First-principles data

HSEsol gives SrLu2ZnO5 (space group Immm, No. 71) a calculated band gap of 4.12 eV. r2SCAN predicts that BaSrTaMoO6 (space group P63/mmc, No. 194) has a density of 7.29 g/cm³, an energy above competing phases of 39 meV/atom and a cohesive energy of 6.40 eV/atom.